First-principles data

At the PBEsol on HSE06 geometries level, a K-on-Ga substitution in alpha-gallium nitride (charge 0, spin 1, about Cs symmetry, nucleus: Ga with 4 N at 1.94 to 2.00 Å, 4.95 Å from the atom with the most spin) shows an e²qQ/h for ⁶⁹Ga of 9.58 MHz and a spin-up minus spin-down electron count in the atom's Voronoi cell of -0.001 electrons.